The ligand transfer F* + SiCl2(CH3)2 → Cl* + SiFCl(CH3)2, which hands Cl to a top Hf atom (originally bonded to 6 F) on (100) HfF4 (1.52 nm² slab cell) was studied in rev-vdW-DF2//r²SCAN+rVV10 (remark: not checked against measurements), where its energy of the most stable bound configuration located relative to reactants at infinite separation equals -1.06 eV and its energy of the separated products relative to the most strongly bound state found equals 0.89 eV. The ligand transfer F* + In(CH3)3 → CH3* + InF(CH3)2, which hands CH3 to a top Zn atom (originally bonded to 4 F and 1 O) on fluorinated ZnO(10-10) in the wurtzite structure, 11.9×10¹⁴ F/cm² (1.34 nm² slab cell) was studied in r²SCAN+rVV10 (remark: not checked against measurements; the surface is metastable, as it has a lower form), where its energy of the most stable bound configuration located relative to reactants at infinite separation equals -2.10 eV and its energy of the separated products relative to the most strongly bound state found equals 2.36 eV.